Computed values

Q: What does rev-vdW-DF2 give for a neutral H interstitial (Hᵢ) in PdTa₂S₆ (space group C2/m) (27 atoms per supercell)?
A: The DOS within ~0.4 eV of EF is 0.170 states/eV per atom.

Task: estimate the PBEsol result for ordered Ta₀.₅Nb₀.₅Al₃ (space group C2/m).
Answer: cell parameter a 9.361 Å, b 3.829 Å and unit-cell edge length c 7.662 Å

Q: What does PBE give for the (11-20) surface of Al5P3As2 (space group R3m) (7.9 Å film)?
A: The valence band maximum below the vacuum level is 5.64 eV.

Q: What does vdW-DF-C09 give for AlB2-type NbB₂?
A: The DOS within ~0.4 eV of EF is 0.333 states/eV per atom.

Task: estimate the PBE result for Al₃NiPd(112̄0) (space group P3m1) (slab thickness = 4.1 Å).
Answer: work function φ 4.40 eV

Q: What does PET-OMat-S (machine-learned potential) give for a neutral vacancy on the Cs sublattice (V_{Cs}) in CsGeI₃ (space group R3m) (vs. pure elements, 45 atoms/cell)?
A: The E_form is 3.05 eV.

Q: What does PBEsol give for PdLi₃Pt₆ (space group Pm)?
A: The DOS within ~0.4 eV of EF is 0.702 states/eV per atom and the formation energy referenced to the R3̄m phases of Pt₃Pd₂ and Pt₃Li₂ is -10.39 meV atom⁻¹.

Task: estimate the B3LYP result for Ca9Sn2GeO3 (space group P-3m1).
Answer: calculated energy band gap 0.87 eV